With DFT (r2SCAN), we obtain for fluorine substituting for oxygen adjacent to magnesium substituting for hafnium (F_{O}–Mg_{Hf}) in monoclinic HfO2 [P21/c, no. 14] an E_rel (lowest found at r = 3.57 Å, q = -1, zero at the nearest pair) of 0.61 eV, an E_rel (lowest found at r = 3.73 Å, q = -1, zero at the nearest pair) of 0.66 eV, an E_rel (lowest found at r = 3.92 Å, q = -1, zero at the nearest pair) of 0.62 eV, an E_rel (lowest found at r = 4.28 Å, q = -1, zero at the nearest pair) of 0.63 eV, an E_rel (lowest found at r = 4.52 Å, q = -1, zero at the nearest pair) of 0.62 eV and an E_rel (lowest found at r = 4.77 Å, q = -1, zero at the nearest pair) of 0.62 eV.

Calculations on zirconium substituting for neodymium (Zr_{Nd}) in NdI3O9 [P21/c, no. 14] with r2SCAN with HSE06 band edges yield a zero-phonon line for hole capture in charge state -1 of 2.82 eV, a lattice reorganization energy λ (h⁺ capture, initial q = -1) of 1.37 eV, a mean phonon energy Eph for capture of a hole by the -1 charge state of 39 meV, a classical energy barrier for hole capture by multiphonon emission at charge -1 of 0.39 eV, an emission maximum assuming radiative hole capture by a center of charge -1 of 1.45 eV and an emission bandwidth at 300 K for hole capture by a center of charge -1 of 0.68 eV.

Calculations on the (103) surface of Zn3Ba2As2O2 [I4/mmm, no. 139] (BaZn termination above As, from the bulk band edges) with hybrid DFT (HSE06) yield an EA of 2.12 eV.

Calculations on the (01-12) surface of bismuth aluminum fluoride BiAlF6 [R-3, no. 148] (F termination above 2 F) with DFT (r2SCAN) yield an unoccupied surface-state depth (Ec − Ess) of 0.52 eV and a half the trace of the surface stress tensor (tensile positive) of 1.3 N/m.